Relaxed structures from a DFT study of the gas-phase oxidative addition Rh(hfac)(CO) + H2O → RhH(hfac)(OH)(CO); hfac: hexafluoroacetylacetonate

They can include metastable forms and fragments. Learned potentials proposed many of the starting structures.

A free molecule (6 C, 6 F, 3 H, 4 O and 1 Rh atoms, singlet), relaxed in ωB97X-D3(BJ):
20
pbc="F F F"
Rh 1.412 1.381 0.244
C 2.816 2.156 -0.737
O 3.639 2.657 -1.329
H 0.531 2.311 -0.526
O 1.878 2.553 1.698
H 1.142 2.516 2.324
O 1.034 -0.059 -1.199
C 0.065 -0.854 -1.153
C -0.912 -0.993 -0.153
H -1.69 -1.74 -0.288
C -0.905 -0.243 1.024
O -0.105 0.668 1.38
C -1.985 -0.524 2.094
F -1.404 -0.957 3.223
F -2.66 0.6 2.372
F -2.87 -1.452 1.7
C 0.008 -1.792 -2.383
F -1.073 -2.586 -2.375
F 1.098 -2.574 -2.406
F -0.016 -1.069 -3.511

The reactants' complex (6 C, 6 F, 3 H, 4 O and 1 Rh atoms, singlet), relaxed in ωB97X-D3(BJ):
20
pbc="F F F"
Rh -1.057 1.026 1.196
C -1.224 1.424 2.988
O -1.329 1.677 4.097
O 0.522 -0.15 1.566
C 1.157 -0.764 0.675
C 0.943 -0.787 -0.716
H 1.61 -1.386 -1.33
C -0.081 -0.077 -1.342
O -0.952 0.669 -0.812
C -0.224 -0.164 -2.875
F 0.674 -0.985 -3.438
F -1.45 -0.61 -3.199
F -0.071 1.054 -3.422
C 2.324 -1.594 1.258
F 1.853 -2.504 2.124
F 3.179 -0.795 1.913
F 3.016 -2.248 0.309
O -2.693 2.231 0.568
H -2.659 2.139 -0.399
H -3.537 1.844 0.838
